According to r2SCAN, As substituting for P in Ti8C3P2N3 (space group P-3m1) (12.5% As) has a lattice parameter along the a axis of 3.096 Å, a unit-cell parameter c of 21.33 Å, an average distance from the dopant site to its 6 nearest neighbors of 2.540 Å and a change in average atomic volume of 0.365 %.
At the r2SCAN level, Fe_Al in B8 aluminium arsenide (1/18 substitution) shows a lattice parameter along the a axis of 3.759 Å, a unit-cell parameter c of 5.880 Å, an average distance from the dopant site to its 6 nearest neighbors of 2.613 Å and a change in average atomic volume of -0.460 %.
According to r2SCAN, CaZnSbH (space group #166) has a lattice parameter along the a axis of 4.357 Å and a unit-cell parameter c of 30.58 Å.
At the r2SCAN level, C_P in Sc8P3S4O (space group #166) (1/6 substitution) shows a lattice parameter along the a axis of 7.234 Å, a unit-cell parameter c of 17.97 Å, an average distance from the dopant site to its 6 nearest neighbors of 2.335 Å and a change in average atomic volume of -2.070 %.
According to r2SCAN, CuMnSnSe4 (space group Imma) has a lattice parameter along the a axis of 7.597 Å, a lattice constant b of 7.740 Å and a unit-cell parameter c of 10.71 Å.
According to r2SCAN, BaFeAl3 (space group #221) has a lattice parameter along the a axis of 4.686 Å.
According to r2SCAN, MnRh2S4 (space group I41/amd) has a lattice parameter along the a axis of 7.079 Å and a unit-cell parameter c of 10.01 Å.
According to r2SCAN, Ge substituting for Ga in V6IrGa (space group Pm-3) (1 in 4) has a lattice parameter along the a axis of 4.750 Å, an average distance from the dopant site to its 12 nearest neighbors of 2.653 Å and a change in average atomic volume of -0.053 %.
At the r2SCAN level, Bi_Sn (next to 2 S and 4 Se) in Pb3Sn2S4Se (space group #107) (1/10 substitution) shows a lattice parameter along the a axis of 4.211 Å, a unit-cell parameter c of 30.14 Å, an average distance from the dopant site to its 6 nearest neighbors of 2.942 Å and a change in average atomic volume of -0.034 %.
At the r2SCAN level, Te_S in Mg3SSe2 (space group #9) (1/6 substitution) shows a lattice parameter along the a axis of 7.209 Å, a lattice constant b of 12.49 Å, a unit-cell parameter c of 7.207 Å, an average distance from the dopant site to its 4 nearest neighbors of 2.729 Å and a change in average atomic volume of 2.282 %.
At the r2SCAN level, Ag_Cd (next to 1 S and 3 Te) in MgCdSTe (space group #160) (1/8 substitution) shows a lattice parameter along the a axis of 4.298 Å, a unit-cell parameter c of 43.05 Å, an average distance from the dopant site to its 4 nearest neighbors of 2.679 Å and a change in average atomic volume of -1.008 %.
According to r2SCAN, Cd_Ga in beta-silver gallate (1/8 substitution) has a lattice parameter along the a axis of 5.602 Å, a lattice constant b of 7.145 Å, a unit-cell parameter c of 5.529 Å, an average distance from the dopant site to its 4 nearest neighbors of 2.164 Å and a change in average atomic volume of 1.398 %.
According to r2SCAN, Y5Bi4S (space group #87) has a lattice parameter along the a axis of 9.746 Å, a unit-cell parameter c of 6.217 Å, a ρ of 7.381 g cm⁻³, an average nearest-neighbor distance ⟨dNN⟩ of 3.006 Å and a shortest interatomic contact of 2.928 Å.
According to PBEsol, Nb_U in α-UH2O4 (1/8 substitution) has a lattice parameter along the a axis of 4.179 Å, a lattice constant b of 10.11 Å, a unit-cell parameter c of 6.816 Å, an average distance from the dopant site to its 2 nearest neighbors of 1.799 Å and a change in average atomic volume of -0.647 %.
According to r2SCAN, In4N2PSb (space group #38) has a lattice parameter along the a axis of 3.848 Å, a lattice constant b of 8.011 Å and a unit-cell parameter c of 11.46 Å.
According to r2SCAN, Mg substituting for Si in stishovite (SiO2) (space group P42/mnm) (1 in 16) has a lattice parameter along the a axis of 4.210 Å, a unit-cell parameter c of 2.689 Å, an average distance from the dopant site to its 6 nearest neighbors of 1.938 Å and a change in average atomic volume of 1.957 %.